Compound & Space group & Case & Functional & Remark & Result \\
\hline
Ca$_{2}$InBi$_{5}$ & I4/mmm, #139 & neutral In-on-Bi antisite (next to 8 Bi and 4 Ca), periodic cell with 32 atoms & TM & - & density of states within about 0.4 eV of the Fermi level 0.495 states/eV per atom \\
Mg3Y3Pt2Cu & P31m & neutral Pt vacancy, 27-atom cell, from the pure elements & HSE06 hybrid DFT & doubtful: it includes the strain energy of another functional's geometry & defect formation energy 3.11 eV \\